Simulation summary

With r²SCAN+rVV10, we obtain for a freestanding (101)-oriented tetragonal Hf<sub>0.5</sub>Zr<sub>0.5</sub>O<sub>2</sub> (P42/nmc) thin film with a thickness of 6 cation layers (indices relative to a 3.6 × 3.6 × 5.2 Å cell, Hf and Zr ordered in alternate planes, without passivation, 2 Y_Hf and 1 O vacancy per 45 Å² cell, dopants in the slab's central layers) (remark: not checked against measurements; the doped film is only metastable) an average bond-vector change from doping in the 1-from-surface cation layer, both-face mean of 0.20 Å, an average bond-vector change from doping in the 2-from-surface cation layer, both-face mean of 0.28 Å and an average bond-vector change from doping in the 3-from-surface cation layer, both-face mean of 0.23 Å.

Calculations on a free-standing (111) slab of polar orthorhombic (Pca21) HfO<sub>2</sub> with 6 cation layers (polar axis c, with 1 × (OH⁻ added on the positive face and H⁺ added on the negative face), doped with 1 Si for Hf per 45 Å² cell, dopants in the outermost cation layer at the polarization's negative face) with r²SCAN+rVV10 (remark: not checked against measurements; includes a lasting rearrangement of the host) yield a mean Δ bond vector, doped vs undoped, cation layer 1 from the positive end of the polarization of 0.00 Å, a mean Δ bond vector, doped vs undoped, cation layer 2 from the positive end of the polarization of 0.00 Å, a mean Δ bond vector, doped vs undoped, cation layer 3 from the positive end of the polarization of 0.01 Å, a mean Δ bond vector, doped vs undoped, cation layer 4 from the positive end of the polarization of 0.02 Å, a mean Δ bond vector, doped vs undoped, cation layer 5 from the positive end of the polarization of 0.08 Å and a mean Δ bond vector, doped vs undoped, cation layer 6 from the positive end of the polarization of 0.48 Å.

Calculations on a free-standing α-Al<sub>2</sub>O<sub>3</sub>(01-12) slab (corundum, R-3c) with 8 cation layers (1 yttrium in place of aluminum per 97 Å² cell, second cation layer, clean surfaces, 2×2, Miller indices from a 4.8×4.8×13.0 Å cell) with r²SCAN+rVV10 (remark: not checked against measurements) yield an average bond-vector distortion on doping, cation layer 1 counted from the dopant side of 0.11 Å, an average bond-vector distortion on doping, cation layer 2 counted from the dopant side of 0.13 Å, an average bond-vector distortion on doping, cation layer 3 counted from the dopant side of 0.05 Å, an average bond-vector distortion on doping, cation layer 4 counted from the dopant side of 0.03 Å, an average bond-vector distortion on doping, cation layer 5 counted from the dopant side of 0.01 Å and an average bond-vector distortion on doping, cation layer 6 counted from the dopant side of 0.01 Å.

Calculations on a freestanding (101)-oriented tetragonal Hf<sub>0.5</sub>Zr<sub>0.5</sub>O<sub>2</sub> (P42/nmc) thin film with a thickness of 6 cation layers (indexed with a 3.6 × 3.6 × 5.2 Å unit cell, Hf and Zr alternating plane by plane, unpassivated faces, 1 Ba at Hf sites plus 1 vacant O site per 45 Å² cell, dopants in the next-to-outermost cation layer) with r²SCAN+rVV10 (remark: not checked against measurements; the doped film is only metastable) yield an average bond-vector distortion on doping, cation layer 1 counted from the dopant side of 0.54 Å, an average bond-vector distortion on doping, cation layer 2 counted from the dopant side of 0.54 Å, an average bond-vector distortion on doping, cation layer 3 counted from the dopant side of 0.28 Å, an average bond-vector distortion on doping, cation layer 4 counted from the dopant side of 0.10 Å, an average bond-vector distortion on doping, cation layer 5 counted from the dopant side of 0.04 Å and an average bond-vector distortion on doping, cation layer 6 counted from the dopant side of 0.05 Å.

With r²SCAN+rVV10, we obtain for a free-standing (111) film of 6 cation layers cut from monoclinic (P21/c) ZrO2 (bare, doped with 2 N for O and 1 O vacancy per 49 Å² cell, dopants in the second cation layer) (remark: not checked against measurements; includes a lasting rearrangement of the host; includes a move of the O vacancy to the surface) an average bond-vector distortion on doping, cation layer 1 counted from the dopant side of 0.67 Å, an average bond-vector distortion on doping, cation layer 2 counted from the dopant side of 0.24 Å, an average bond-vector distortion on doping, cation layer 3 counted from the dopant side of 0.06 Å, an average bond-vector distortion on doping, cation layer 4 counted from the dopant side of 0.02 Å, an average bond-vector distortion on doping, cation layer 5 counted from the dopant side of 0.01 Å and an average bond-vector distortion on doping, cation layer 6 counted from the dopant side of 0.00 Å.

Calculations on free-standing wz-ZnO(0001) (bulk space group P6_3mc, thickness of 7 cation layers) (2×2 slab, 2 OH⁻ on the positive face and 2 H⁺ on the negative face, 1 Mg on the Zn sublattice of the middle layers per 36 Å² cell) with r²SCAN+rVV10 (remark: not checked against measurements) yield a mean Δ bond vector, doped vs undoped, cation layer 1 from the positive end of the polarization of 0.00 Å, a mean Δ bond vector, doped vs undoped, cation layer 2 from the positive end of the polarization of 0.00 Å, a mean Δ bond vector, doped vs undoped, cation layer 3 from the positive end of the polarization of 0.01 Å, a mean Δ bond vector, doped vs undoped, cation layer 4 from the positive end of the polarization of 0.01 Å, a mean Δ bond vector, doped vs undoped, cation layer 5 from the positive end of the polarization of 0.01 Å and a mean Δ bond vector, doped vs undoped, cation layer 6 from the positive end of the polarization of 0.00 Å.

With r²SCAN+rVV10, we obtain for an isolated slab of 6 cation layers cut parallel to the (100) plane of β-Ga<sub>2</sub>O<sub>3</sub> (space group C2/m) (12.2 × 3.0 × 5.8 Å indexing cell, p(2×1), bare, 1 In_Ga per 35 Å² cell, dopants away from both surfaces in the middle layers) (remark: not checked against measurements) an average bond-vector change from doping in the 1-from-surface cation layer, both-face mean of 0.01 Å, an average bond-vector change from doping in the 2-from-surface cation layer, both-face mean of 0.03 Å and an average bond-vector change from doping in the 3-from-surface cation layer, both-face mean of 0.07 Å.

With r²SCAN+rVV10, we obtain for a freestanding (110)-oriented rutile TiO<sub>2</sub> (P42/mnm) film 6 cation layers thick (p(2×1), clean surfaces, 1 substitutional La at Ti sites with 1 F at O sites per 38 Å² cell, dopants in the surface cation layer) (remark: not checked against measurements) an average bond-vector distortion on doping, cation layer 1 counted from the dopant side of 0.44 Å, an average bond-vector distortion on doping, cation layer 2 counted from the dopant side of 0.06 Å, an average bond-vector distortion on doping, cation layer 3 counted from the dopant side of 0.02 Å, an average bond-vector distortion on doping, cation layer 4 counted from the dopant side of 0.01 Å, an average bond-vector distortion on doping, cation layer 5 counted from the dopant side of 0.00 Å and an average bond-vector distortion on doping, cation layer 6 counted from the dopant side of 0.00 Å.